Calculated properties

ordered ZnSe0.2Te0.8 (space group I-4, No. 82) by HSE06 -> theoretical Eg^dir 2.138 eV, median energy of optical excitations 5.535 eV
silicon(IV) selenide (space group P2_1/c, No. 14), under uniaxial strain of -1% in the [010] direction by HSE06 -> theoretical Eg^dir 3.254 eV, strain-induced change in total energy 0.148 meV per atom, tension-positive uniaxial stress -0.197 GPa